First-principles data

Within LAK with a full core hole on r2SCAN geometries, the O atom (of those within 4 Å) whose 1s level changes most at an O vacancy (charge +2) in amorphous 1:3:6 indium-gallium-zinc oxide (remark: such values missed their lab check; a learned potential made the glass; some sites aren't minima in HSE06; some sites include a lasting rearrangement of the glass) is found to have a centroid of the O K-edge absorption (over 528 to 548 eV, with 1 eV broadening, calibrated to ZnO's measured peak, mean over the 3 sites where it's bonded to 1 In, 1 Ga and 1 Zn) of 538.43 eV, a centroid of the O K-edge absorption (over 528 to 548 eV, with 1 eV broadening, calibrated to ZnO's measured peak, mean over the 4 sites where it's bonded to 1 In, 1 Ga and 2 Zn) of 538.45 eV, a shift of the onset of the O K-edge absorption (relative to the same atom without the defect, mean over 17 sites) of -0.30 eV, a shift of the onset of the O K-edge absorption (relative to the same atom without the defect, lowest of 17 sites) of -1.20 eV, a shift of the onset of the O K-edge absorption (relative to the same atom without the defect, highest of 17 sites) of 0.37 eV and a scatter (1σ) of the shift of the onset of the O K-edge absorption (over 17 sites) of 0.45 eV. Within binary-encounter-Bethe (BEB) theory on Hartree-Fock orbitals with an ωB97M-V threshold, gaseous Co(CO)2 (name: dicarbonylcobalt) (remark: not checked against measurements; Hartree-Fock's electronic state may differ from DFT's) is found to have a peak total electron-impact ionization cross section of 8.32 Å² and an electron energy at the peak of the ionization cross section of 96 eV. Within optB88-vdW//rev-vdW-DF2, the elementary step H2O* + F* → HF* + OH* on W(110) (remark: the same calculation in rev-vdW-DF2 missed its lab check; a lower minimum lies just before the saddle) is found to have an activation barrier from the separately adsorbed reactants of 0.49 eV. An O atom (bonded to 3 Ga at 1.85 to 1.99 Å) (the higher in coupling of 2 such) in amorphous GaZnO_x (Ga/Zn = 5/1) (defect-free, melt-quenched sample 1) was studied in DFT-r2SCAN (remark: such values missed their lab check; a learned potential made the glass), where its quadrupole coupling C_Q of ¹⁷O equals 5.85 MHz and its field-gradient asymmetry η equals 0.52. the (10-10) 180° domain wall in wurtzite Zn0.833Ca0.167O (inversion domain boundary of zigzag IDB* type, one randomly generated alloy arrangement with 216 sites) was studied in HSE06 on r2SCAN+rVV10 geometries (remark: not checked against measurements; the path didn't fully converge), where its mean barrier for the wall to move one step, held flat equals 203 mJ/m². Within DFT-HSE06, As replacing O (As_O) in beta-Ga2O3 (space group C2/m) (charge +2, spin 1/2, on the O site with 3 Ga at a mean 1.91 Å, about C1 symmetry, nucleus: O with 4 Ga at 1.89 to 2.14 Å, 3.03 Å from the atom with the most spin) (remark: this charge is never the stable one) is found to have a net p spin on the atom (in its PAW sphere) of 0.026 electrons. the reaction Ru(C6H6)(chd)* → Ru(cyclo[CCHCHCHCHCH])(chd)* + H* on Ru(0001) precovered with 5.0 O per nm² (1.59 nm² cell, chd: 1,3-cyclohexadiene) was studied in r2SCAN+rVV10//rev-vdW-DF2 (remark: the same calculation in rev-vdW-DF2 missed its lab check on clean surfaces' barriers; any barrier to entering the layer is left out), where its energy of the transition state relative to the gas-phase reactant equals -1.37 eV. gaseous IrFCl2⁻ (doublet, anion of: dichlorofluoroiridium) was studied in r2SCAN-D4//ωB97X-D3(BJ), where its electronic energy of the quartet relative to the doublet equals 0.08 eV. Within DFT-r2SCAN, a vacancy of P next to interstitial H in zinc-blende InP (space group F-43m) (charge 0) (remark: such values missed their lab check, which had only other elements; one k-point can split like atoms by about 0.3 eV) is found to have an initial-state In 3d binding-energy shift from the perfect crystal (mean over 2 atoms 4.4 Å from the defect's centre) of -0.02 eV, an initial-state P 2p binding-energy shift from the perfect crystal (one atom 4.7 Å from the defect's centre) of -0.13 eV and an initial-state In 3d binding-energy shift from the perfect crystal (mean over 2 atoms 5.6 Å from the defect's centre) of -0.15 eV. Within PW6B95-D3(BJ)//ωB97X-D3(BJ), the exit-channel complex of the gas-phase ZrCl4 + Zn(C2H5)2 → Zr(C2H5)Cl3 + Zn(C2H5)Cl ligand exchange (multiplicity = 1) (remark: not checked against measurements) is found to have an enthalpy at 298 K relative to the separated reactants of -58.6 kJ/mol. Within harmonic transition-state theory on RPBE//rev-vdW-DF2, the reaction Co(CH2CHCH2)* + H* → Co* + CH3CHCH2* on Co(0001) is found to have a log10 of the forward rate constant in s⁻¹ (200 °C, per site at unit coverages) of 0.2, a log10 of the forward rate constant in s⁻¹ (300 °C, per site at unit coverages) of 2.5, a log10 of the forward rate constant in s⁻¹ (400 °C, per site at unit coverages) of 4.1 and a log10 of the backward rate constant in s⁻¹ (300 °C, per site at unit coverages) of 3.2. an isolated Ga⁰–Pd⁰ atom pair (energies in the center-of-mass system, collision at zero impact parameter, lowest state found) was studied in scalar-relativistic MP2 (remark: not checked against measurements), where its distance of closest approach (at 1 eV) equals 1.737 Å, its distance of closest approach (at 3 eV) equals 1.668 Å, its distance of closest approach (at 10 eV) equals 1.524 Å, its distance of closest approach (at 30 eV) equals 1.334 Å, its distance of closest approach (at 100 eV) equals 1.094 Å and its distance of closest approach (at 300 eV) equals 0.856 Å. cubic zinc-blende AlN with 8.33% of the cations substituted by Zn and 8.33% by Si (σ = 0, single SQS configuration, Al40Zn4Si4N48) was studied in DFT (LDA) (remark: not checked against measurements), where its energy relative to the wurtzite phase equals 7.9 meV per formula unit. P2 adsorbed at the Ni-terminated (100) face of δ-Ni2Si, with axes b < a < c was studied in rev-vdW-DF2 (remark: this method missed its lab check), where its formation energy (against PH3(g) and H2(g)) equals -2.17 eV. GaAs (F-43m) with Be on 3.12% of the Ga sites (6.9×10²⁰ cm⁻³) (periodic array of neutral dopants, at the undoped r2SCAN lattice) was studied in DFT-r2SCAN (remark: not checked against measurements), where its computed change in the band gap from the dopants' lattice strain alone equals 0.070 eV. a Si dangling bond (backed by two Si and one O) near the interface of HfO2 on Si(001) (0.4 Å into the Si from interface 1, the upper (001) face of Si against HfO2, total charge +1, reaction: Si-H + H on an anion → bare Si + H2) was studied in DFT-r2SCAN (remark: one path at one site in one model; the end was held apart, and is no minimum; the same calculation in HSE06 missed its lab check), where its reaction energy (final less initial state) equals 2.21 eV. gaseous Pt(CH3)Cl(CO)2 was studied in ωB97X-D3(BJ), where its dipole moment equals 3.94 D. Within detailed balance with unit sticking on rev-vdW-DF2, Al(N(CH3)2)(CH3)2 adsorbed on Al-terminated γ-TiAl(110) (remark: this method missed its lab check on binding energies; some starts fell apart, so it may be short-lived) is found to have a log10 of the desorption rate constant in s⁻¹ (200 °C) of 1.7, a log10 of the desorption rate constant in s⁻¹ (300 °C) of 4.7 and a log10 of the desorption rate constant in s⁻¹ (400 °C) of 6.9. gadolinium-doped ZrO2 in the polar Pca2_1 phase, Gd on 6.25% of cation sites with compensating V_O on 1.56% of O sites ((111) thin film, in-plane biaxial strain +1%, one Zr30Gd2O63 quasirandom supercell, homogeneous ferroelectric switching along the Pbcm path in which O²⁻ penetrates the cation planes) was studied in DFT (LDA) (remark: the same calculation in r2SCAN+rVV10 missed its lab check; real films switch at far lower fields), where its intrinsic coercive field from the path's steepest slope (forward) equals 17.2 MV/cm and its intrinsic coercive field from the path's steepest slope (backward) equals 16.8 MV/cm. Within r2SCAN with HSE06 band edges, B replacing Ti (B_Ti) in cubic SrTiO3 (remark: the host's gap is unsure; the carriers probably lie mostly on the host's atoms; this method missed its lab check) is found to have a transition level above valence band (+3/-1) of 0.95 eV and a transition level below conduction band (+3/-1) of 2.38 eV. Within DD-PBE0 on HSE06 geometries, Si on Hf's site next to interstitial N in monoclinic HfO2 (space group P21/c) (charge 0, spin 1/2, about C1 symmetry, nucleus: O with 1 Si at 1.85 Å and 3 Hf at 2.21 to 2.49 Å, 2.68 Å from the atom with the most spin) (remark: this charge is never the stable one) is found to have an isotropic ¹⁷O hyperfine coupling a of -4.97 MHz, an axial ¹⁷O hyperfine coupling b (A∥ = a + 2b) of -2.37 MHz, a quadrupole coupling eQVzz/h of ¹⁷O of -3.05 MHz and a net spin on the atom (in its Voronoi cell) of 0.013 electrons. the splitting of a free BCl(OH) molecule into neutral B(OH) and Cl fragments was studied in ωB97M-V//ωB97X-D3(BJ) (remark: not checked against measurements), where its bond dissociation energy at 0 K equals 3.02 eV. Within HSE06-D3(BJ)//r2SCAN+rVV10, the reaction SiH2(g) + Cl* → SiH2Cl* (insertion in a surface bond) at a surface Si atom that is rebonded to a step on Cl-covered Si(001)-2×1 with rebonded SB steps (4.73 nm² cell) (remark: not checked against measurements; a higher saddle may lie on the way; a structure isn't fully relaxed) is found to have a transition-state energy (relative to the separated reactants) of -0.71 eV. gaseous SiBr3I⁺ (doublet, cation of: tribromoiodosilane) was studied in ωB97X-D3(BJ), where its shortest Si-Br distance (center to ligand) equals 2.131 Å, its longest Si-Br distance (center to ligand) equals 2.209 Å, its Si-I distance equals 2.475 Å, its smallest Br-Si-Br angle equals 114 degrees, its largest Br-Si-Br angle equals 117 degrees and its smallest Br-Si-I angle equals 82 degrees.